initially adsorbate-free anatase TiO₂(101) with 1.7 × 10¹⁴ O atoms/cm² replaced, 2 F for each O, removal of one surface atom as TiF4(g), periodic surface cell, 1.16 nm² in area / r2SCAN+rVV10 (remark: not checked against measurements; an upper bound) / energy of removal at the most favourable site found, using surface ligands where any are needed: 5.80 eV